{"formula": "amorphous SiO2 with 4.1 OH per nm²", "case": "band of the rock of CH3 bonded to Si (the higher in wavenumber of 2 such; 2 modes per cell) at the reacting site after the step O-H* + SiMe3(OEt) → O-SiMe2(OEt)* + CH4, 1.5 nm² cell", "xc": "DFT (PBEsol)", "remark": "not checked against measurements; one small patch, and a learned potential made the glass; the product may have lower forms; rough, from few k-points", "infrared intensity (per cell, summed over both in-plane directions) [km/mol]": 190}